{"formula": "Al2 Co1 Cu1", "sg": "Cmme, #67", "xc": "DFT (LDA)", "calculated bandgap energy [eV]": 0.00}